{"compound": "tetragonal bismuth copper oxytelluride(101) surface", "space_group": "P4/nmm", "method": "DFT-PBEsol", "surface energy [J/m²]": 0.41}
{"compound": "monoclinic NbSb2 (001)/B1 LuN (100) interface", "method": "r2SCAN+rVV10", "shortest distance across [Å]": 2.02, "interface dipole [eV]": 0.994}
{"compound": "cubic Si (111)/orthorhombic Ca3VN3 (010) interface", "method": "r2SCAN+rVV10", "work of separation [J/m²]": 1.87, "shortest distance across [Å]": 1.80, "interface dipole [eV]": 3.02}
{"compound": "HfSi on GaAs(001)", "method": "DFT-r2SCAN", "interface energy [J/m²]": 0.965}
{"compound": "fcc Cu (100)/monoclinic Ca3V2O8 (11-2) interface", "method": "r2SCAN+rVV10", "shortest distance across [Å]": 2.01, "interface dipole [eV]": 0.949}
{"compound": "hcp Er (0001)/hexagonal Mg (0001) interface", "method": "r2SCAN+rVV10", "work of separation [J/m²]": 1.92, "shortest distance across [Å]": 3.10, "contact potential [eV]": -0.488}
{"compound": "cubic ZrB12 (111)/rhombohedral TlSbTe2 (0001) interface", "method": "r2SCAN+rVV10", "shortest distance across [Å]": 2.54, "interface dipole [eV]": 2.08}
{"compound": "F-43m HfPdSn(110) on Fd-3m Si(110)", "method": "r2SCAN+rVV10 with HSE06 band edges", "valence offset (film less substrate) [eV]": 0.197, "conduction offset (film less substrate) [eV]": -0.338}
{"compound": "hexagonal AlTi4C3", "space_group": "P6_3/mmc", "method": "DFT-r2SCAN", "density [g/cm³]": 4.38, "energy above competing phases [meV/atom]": -2, "cohesive energy [eV/atom]": 6.56, "states at Fermi level [per eV per atom]": 0.23}
{"compound": "orthorhombic YSi (111)/orthorhombic Ag2SO4 (011) interface, fit 2", "method": "r2SCAN+rVV10", "remark": "this method failed a lab check: work of separation", "work of separation [J/m²]": 1.75}
{"compound": "tetragonal BaHfN2 (001)/cubic CdS (100) interface", "method": "r2SCAN+rVV10", "work of separation [J/m²]": 1.14, "shortest distance across [Å]": 2.19, "interface dipole [eV]": -2.14}
{"compound": "hexagonal Mg (0001)/orthorhombic Al2TiO5 (010) interface", "method": "r2SCAN+rVV10", "shortest distance across [Å]": 1.95, "interface dipole [eV]": -0.846}
{"compound": "Rh on Si(111)", "observed": "Rh on Si: Schottky barrier for electrons 0.72 eV (300 K, n-type, highest reported value)", "method": "r2SCAN with HSE06 band edges", "remark": "this method failed a lab check: a barrier's change between two contacts on one III–V crystal; this method failed a lab check: a barrier's change between two nitrides or other such compounds on Si or Ge", "electron barrier [eV]": 0.593, "hole barrier [eV]": 0.526}
{"compound": "tetragonal Tb2O2Te (101)/orthorhombic P (010) interface", "method": "r2SCAN+rVV10", "work of separation [J/m²]": 0.571, "shortest distance across [Å]": 3.04, "interface dipole [eV]": -1.18}
{"compound": "orthorhombic PdSe2 (001)/cubic GeTe (100) heterojunction", "method": "r2SCAN+rVV10 with HSE06 band edges", "valence offset (film less substrate) [eV]": -0.405}
{"compound": "Pm-3m CsCl(110) on I-42d CuGaS2(101)", "method": "r2SCAN+rVV10", "work of separation [J/m²]": 0.390, "shortest distance across [Å]": 2.25, "interface dipole [eV]": -1.76}